First-principles data

1. dipolar dissociation (DD) channel e⁻ + Nb(SH)5 → [SH]⁻ + [Nb(SH)4]⁺ + e⁻ (gas phase): ωB97M-V//ωB97X-D3(BJ) (remark: not checked against measurements) thermochemical threshold energy at 0 K 7.01 eV